Calculated properties

Crystal & Space group & Case & Theory & V/N [Å³ per atom] \\
\hline
Ti6MnCo & I4/mmm & at 6 GPa & r2SCAN meta-GGA & 14 \\
MgVPO$_{6}$ & No. 8 & - & HSE06 hybrid DFT & 12 \\
Ti$_{6}$CoCu & No. 139 & - & SevenNet-l3i5 (machine-learned potential) & 16 \\
RbAuC2 & P42/mmc & - & DFT (PBEsol) & 26 \\
CoNiPt2 & Pmmm & Pmmm order with 17% unlike pairs & PET-OMat-S (machine-learned potential) & 13 \\
Cd$_{2}$Zn$_{2}$Hg$_{2}$S$_{3}$Se$_{3}$ & No. 1 & ordered P1 structure with 75% unlike-atom pairs & r2SCAN meta-GGA & 25 \\
Ba2SbBr & R-3m & - & rSCAN & 43 \\
Rb$_{2}$KNb$_{3}$O$_{9}$ & No. 156 & 6 GPa & DFT-LDA & 12 \\